DFT results

ZnO(0001) with a TiRh3 overlayer; r2SCAN meta-GGA; interfacial energy per unit area (γ_int): -1.15 J/m2
IrO2 on AlSb(001); r2SCAN meta-GGA; interfacial energy per unit area (γ_int): -6.78 J/m2
TaAl3 on ZnO(10-10); r2SCAN meta-GGA; interfacial energy per unit area (γ_int): -2.28 J/m2
O-terminated diamond(001) with a LaPb3 overlayer; r2SCAN meta-GGA; interfacial energy per unit area (γ_int): -4.15 J/m2
NbNi3 on ZnO(0001); r2SCAN meta-GGA; interfacial energy per unit area (γ_int): 1.53 J/m2
Si(110) with a TaSi2 overlayer, with segregated Ca; r2SCAN meta-GGA; interfacial energy per unit area (γ_int): 1.35 J/m2
Si(111) with a ZrGa2 overlayer; r2SCAN meta-GGA; interfacial energy per unit area (γ_int): 0.70 J/m2
Si(001) with an YSi overlayer, with segregated Mo; r2SCAN meta-GGA; interfacial energy per unit area (γ_int): 0.87 J/m2